| Formula | Case | Theory | Remark | Result |
|---|---|---|---|---|
| gas-phase dissociation Sb(NHMe)3⁻ → Sb(NHMe)2 + NHMe⁻ | - | ωB97M-V//ωB97X-D3(BJ) | not checked against measurements; the ion is at best metastable | dissociation energy at 0 K 1.82 eV |
| 2H-molybdenum(IV) selenide | $\mathrm{Mn_{Mo}}$ defect | r2SCAN+rVV10 with HSE06 band edges | this method missed its lab check on levels | zero phonon line (hole capture at charge -1) 0.85 eV; relaxation energy (hole capture at charge -1) 0.04 eV; emission width at 300 K (hole capture at charge -1) 0.11 eV |
| clean p(2×2)-reconstructed Si$_{0.5}$Ge$_{0.5}$(100) surface with asymmetric dimers | Cl atom (bonded to Si of the surface; one of 2 alike) of reacted Cl2 (split into 2 × Cl (on Si)), at a coverage of 0.82/nm² | HSE06 ΔSCF on r2SCAN+rVV10 geometries | one random arrangement of the alloy; other products may be lower | core-level Cl 2p3/2 binding energy (from the vacuum level of the adsorbate-free surface, calibrated to one measured line) 203.53 eV |
| CoCp(CO)2 adsorbed on bare rutile TiO2(110) | intact molecule, surface coverage 0.87 nm^-2 | r2SCAN+rVV10 | - | shortest bond from adsorbate O to surface Ti 2.31 Å; largest change in Co-C bond length on adsorption -0.042 Å; largest change in C-C bond length on adsorption 0.035 Å; largest change in C-O bond length on adsorption 0.019 Å |
| solution-phase reaction SiF$_2$(CH$_3$)(OSiH$_3$) + H$_3$PO$_4$ → SiF$_2$(CH$_3$)(OP(O)(OH)$_2$) + SiH$_3$(OH) (solvent: water) | un-ionized molecules at 1 M in pure water, without explicit solvation | LC-ωPBE-D3(BJ)/SMD//B3LYP-D4 | checked against only a few measurements | Gibbs energy of reaction at 25 °C 17.3 kJ/mol |
| Al(CH$_3$)$_2$Cl on Al/Co-terminated CoAl(110) with 6.6 preadsorbed CO per nm² | surface cell area 0.91 nm² | rev-vdW-DF2 | - | net Bader charge on the adsorbate 0.07 e; work function change on adsorption -0.25 eV; highest harmonic wavenumber of the adsorbate 3012 cm-1 |
| hydroxylated monoclinic ZrO$_2$($\bar{1}$11), with 4.5 bridging OH per nm² | reaction O-Zr(NMe2)3* → O-ZrH(NMe2)2* + MeN=CH2 (β-hydride elimination; following O-H* + Zr(NMe2)4 → O-Zr(NMe2)3* + HNMe2; the grafted Zr is bonded to two O of the surface), 1.33 nm² supercell | transition-state theory on rev-vdW-DF2//r2SCAN+rVV10 | not checked against measurements; the products lie above the transition state | log10 of the rate constant of crossing the barrier in s⁻¹ (100 °C) -10.7; log10 of the rate constant of crossing the barrier in s⁻¹ (200 °C) -5.8; log10 of the rate constant of crossing the barrier in s⁻¹ (300 °C) -2.6; log10 of the rate constant of crossing the barrier in s⁻¹ (400 °C) -0.3 |
| amorphous In-Ga-Zn oxide (In:Ga:Zn = 2:3:1) | In atom (neighbours O at 2.06, 2.07, 2.09 and 2.09 Å; H at 1.86 Å; nearest metal Ga at 3.21 Å; 1.86 Å from the defect) at interstitial H (charge -1; as H on metal; nearest metals In at 1.9 Å, In at 2.0 Å, Ga at 2.7 Å, In at 3.1 Å and Zn at 3.2 Å) | LAK on r2SCAN geometries | such values missed their lab check, which had only other elements; a learned potential made the glass; usually not the lowest form at this charge; includes a lasting rearrangement of the glass | quadrupole coupling C_Q of ¹¹⁵In 247 MHz; field-gradient asymmetry η 0.55 |
| aqueous conversion of [Mo(HPO4)(H2O)5]⁺ (octahedral, quartet, ligand bound by 1 phosphoryl O, protonated at phosphoryl O) to [Mo(H2PO4)(OH)(H2O)4]⁺ (octahedral, quartet, ligand bound by 1 phosphoryl O, protonated at phosphoryl O ×2) | balanced by liquid water; ligand, in any protonation state: phosphate | ωB97M-V/SMD//B3LYP-D4 with no outer waters | not checked against measurements | standard Gibbs energy change at 25 °C -0.4 kJ/mol |
| amorphous In-Ga-Zn oxide (In:Ga:Zn = 10:1:1) | O atom (neighbours Ga at 2.03 Å (which has 5 O), In at 2.07 Å (4 O), In at 2.10 Å (5 O), In at 2.29 Å (6 O); 3.58 Å from the defect) at an O vacancy holding one H (charge 0; as H on metal; the missing O was bonded to 4 In; nearest metals In at 1.9 Å, In at 2.0 Å, In at 2.5 Å, In at 2.9 Å and In at 4.1 Å) | LAK on r2SCAN geometries | a learned potential made the glass; it may ionize in a larger cell; this form is never the stable one in HSE06 | net s spin on the atom (in its PAW sphere) 0.004 electrons; net p spin on the atom (in its PAW sphere) 0.046 electrons |
| zircon-type ZrSiO$_4$ | $\mathrm{V_{Si}}$ defect, charge 0, spin 1, about C1 symmetry, nucleus: Zr with 8 O at 1.97 to 2.37 Å, 4.27 Å from the atom with the most spin | DD-PBE0 on HSE06 geometries | a lower, rearranged state exists; the state is in doubt; the isotropic part lacks core polarization | axial ⁹¹Zr hyperfine coupling b (A∥ = a + 2b) -0.55 MHz |
| layered hexagonal (held flat) ZnO with Ca on 25% of the cation sites | clamped to the wurtzite phase's (0001) plane at -3% biaxial strain, one quasi-random Zn36Ca12O48 cell | DFT (LDA) | not checked against measurements | energy relative to the wurtzite film 284.4 meV per formula unit |
| hydroxylated hexagonal La2O3(0001), with 10.0 OH per nm² | C atom (in C6H6N; bonded to H and 2 C; one of 5 alike) of the adsorbed product of the step OH* + aniline → NHPh* + H2O, coverage 0.83 per nm² | PBEsol ΔSCF on r2SCAN+rVV10 geometries | its lab check passed, but had no case like this; one of several forms of this termination; the surface is metastable, as it has a lower form; the product may have lower forms; a little less sure, as it converged slowly | core-level C 1s binding energy (from the vacuum level of the adsorbate-free surface, calibrated to one measured line) 287.98 eV |
| In$_2$O$_3$ (amorphous) | O atom (bonded to 3 In; 3.79 Å from the defect) at an O vacancy holding one H (charge -1; as H on metal; the missing O was bonded to 3 In; nearest metals In at 1.7 Å, In at 1.9 Å, In at 2.2 Å, In at 3.3 Å and In at 3.7 Å) | LAK on r2SCAN geometries | such values missed their lab check; a learned potential made the glass; the structure isn't a minimum in HSE06; it may ionize in a larger cell; metals trap two of the electrons, and in HSE06 such forms are almost never as stable as charge +1 | quadrupole coupling C_Q of ¹⁷O 4.86 MHz |
| SiFI₃(ads) → SiFI₂(ads) + I(ads) on HfSi(210) (Si termination, b < c < a setting) | - | RPBE//rev-vdW-DF2 | an adsorbate has partly split; it probably has a faster way to split; no saddle, as the path falls straight to the products | energy of the proposed path's top above the adsorbed reactant 0.24 eV |
| C on O's site with added H near the interface of amorphous HfO2 on amorphous InGaZnO4 | 6.7 Å into the amorphous InGaZnO4 from interface 1 | HISS | one site in one model; includes a wider rearrangement of the stack; an unsure charge correction; not checked against measurements | binding energy (positive if bound) relative to a free H atom (Fermi level at the CBM of amorphous InGaZnO4) 4.17 eV |